First-principles data

crystal	case	theory	remark	result
tetragonal (P42/nmc) Hf0.5Zr0.5O2 with Gd on 12.5% of the cation sites and compensating vacancies on 3.12% of the O sites	stress-free, one quasi-random Hf14Zr14Gd4O62 cell	r²SCAN+rVV10	not checked against measurements; the tetragonal cell is distorted, and is tetragonal only on average; nearer to cubic than to tetragonal	mean optical permittivity 4.83
amorphous InGaZnO4 of low density (5.24 g/cm³)	13 O atoms (those within 4 Å of the defect) at an O vacancy holding one H (charge +1; as H on metal; the missing O was bonded to 1 In, 1 Ga and 1 Zn; nearest metals Zn at 1.8 Å, In at 2.0 Å, Ga at 2.8 Å, Zn at 3.0 Å and Zn at 3.3 Å)	DFT-r2SCAN	not checked against measurements; a learned potential made the glass; the structure isn't a minimum in HSE06; without the cell's charged background, about 0.2 eV higher per unit of positive charge	mean initial-state O 1s binding-energy shift (relative to the same atoms without the defect) 0.06 eV